{"compound": "C2Hf4InMg", "space_group": "P-6m2", "method": "SCAN+rVV10", "remark": "doubtful: it includes the strain energy of another functional's geometry", "formation energy [eV/atom]": -0.7}
{"compound": "Sc6Zn2HgAl3", "space_group": "Cmmm", "method": "PET-OMAD-S (machine-learned potential)", "formation energy [eV/atom]": -0.5}